Calculations on a Ga atom (bonded to 4 O; to 5 O without the defect; 2.26 Å from the defect) at an O vacancy holding one H (charge +1; as H on metal; the missing O was bonded to 2 Ga and 2 Zn; nearest metals Zn at 1.7 Å, Ga at 1.7 Å, Ga at 2.3 Å, Zn at 2.6 Å and Zn at 3.6 Å) in amorphous InGaZnO₄ (a-InGaZnO₄) with DFT (r2SCAN) (remark: such values missed their lab check; a learned potential made the glass; the sign means little, as η is near 1) yield a nuclear quadrupole coupling constant C_Q of ⁷¹Ga of -9.2 MHz and a quadrupole asymmetry parameter η of 1.